Calculated properties

We ran rVV10 on a freestanding sheet of ordered W0.4Mo0.6S1.8Se0.2 (space group Cm) (layer number N = 1) and found that its formation energy is -0.82 eV/atom.

When Ga5AlAs2Sb4 (space group Pm) is calculated with HSE06, the formation energy is -0.31 eV/atom.

When LuScO3 (space group Pnma) is calculated with r²SCAN+rVV10, the formation energy is -3.90 eV/atom.

We ran AM05 on intermetallic BaMg2Ga6 (space group Immm) (remark: doubtful: it includes the strain energy of another functional's geometry) and found that its formation energy is -0.27 eV/atom.